DFT results

VASP (PBEsol with hybrid band edges) run on Ga-doped GeSi (39% Si, [Ga] = 10^19.9 cm⁻³) grown at 900 °C finished: log10 hole carrier concentration (cm-3) = 19.90, log10 of the solubility limit in cm⁻³ = 20.36, dopant chemical potential relative to saturation = -0.253 eV
r2SCAN+U run on cubic Sr2MnZrO6 [Fm-3m, cubic] finished: saturation magnetic polarisation Js = 0.00 T
r2SCAN+rVV10 run on tetragonal CsNaTe [P4/nmm, tetragonal] finished: calculated E_gap = 2.60 eV
HSE06+D3 run on tetragonal Cd2GeS4 [I-42m, tetragonal] finished: E_f = -0.60 eV atom⁻¹
DFT (r2SCAN) run on orthorhombic LiAlSnO4 [Imma, orthorhombic], (001) face finished: γ_surf = 1.16 J/m²
DFT (r2SCAN) run on tetragonal LaZrTa5W3 [P4/nmm, tetragonal], without spin polarization finished: E_f = -0.02 eV atom⁻¹
hybrid DFT (HSE06) run on KNaZnO2 [C2/c] finished: calculated E_gap = 3.45 eV
Our DFT code (PBEsol) run on doped Si layer (d = 35 nm, N_As = 3×10²⁰ cm⁻³) on a substrate with N_B = 1×10¹⁸ cm⁻³ after t = 0.05 s at T = 1250 °C finished: drive-in = 6.21 nm, sheet rho = 168 Ω/sq, junction abruptness = 0.878 nm/decade, electrically active surface concentration = 21.2 10¹⁹ cm⁻³
HSE (32% exact exchange) with Kumagai-Oba charge correction run on C impurity in Al45In3N48 strained by +2% finished: ε(+/−) depth = 1.67 eV, U parameter of the defect centre = 1.23 eV
r2SCAN+rVV10 run on hexagonal PbCuI3 [P63mc, hexagonal] finished: volume = 35.6 Å^3/atom
an estimate of Eu²⁺'s light (r2SCAN+U ΔSCF and a learned potential's force constants, scaled to measurement) run on orthorhombic CaCN2 [Pnma, orthorhombic] finished: Eu²⁺ 5d-4f PL energy (est.) = 2.40 eV
r2SCAN+rVV10 run on tetragonal KHF2 finished: net magnetization = 0.00 μB/atom